Computed values

With r2SCAN, we obtain for a (001)-oriented MoAl2O6 surface [P4_2/mnm, #136] (17.1 Å thick) an ionisation energy of 5.49 eV.
With r2SCAN, we obtain for a (11-20)-oriented Ga5N2P2Sb surface [R3m, #160] (7.3 Å thick) an ionisation energy of 4.63 eV.
With HISS, we obtain for the (010) surface of KAuCdS2 [P2/c] (21.4 Å film) an ionisation energy of 5.74 eV.
With r2SCAN, we obtain for a (010)-oriented BiY2SbO8 surface [Cmmm, #65] (3.6 Å thick) an ionisation energy of 6.23 eV.
With HSE06, we obtain for a (010)-oriented strontium arsenide surface [Immm, #71] (11.9 Å thick) an ionisation energy of 3.34 eV.
With LAK, we obtain for a (110)-oriented lithium aluminum telluride surface [I-42d, #122] (15.7 Å thick) an ionisation energy of 5.91 eV.
Calculations on a (001)-oriented CaLiSb surface [Pnma, #62] (4.1 Å thick) with r2SCAN yield an ionisation energy of 3.38 eV.
With PBEsol, we obtain for a (110)-oriented AgMgP surface [F-43m, #216] (8.6 Å thick) an ionisation energy of 4.00 eV.